crystal	case	theory	remark	E_des(etch product) [eV]
surface-fluorinated monoclinic ZrO2(-111) (F coverage: 18.0 atoms/nm²)	reaction Zr(tfac)4* → Zr vacancy + Zr(tfac)4(g) (tfac = trifluoroacetylacetonate) at a top Zr atom (originally bonded to 6 F; already out on the surface, 6.4 Å from its lattice site), surface: rebuilt, cell area: 1.33 nm²	r²SCAN+rVV10	not checked against measurements; a state may be metastable; crowded by its periodic images; includes a rearrangement of the surface; the surface has many rebuilt forms, and lower ones may exist; the surface is metastable, as it has a lower form	3.24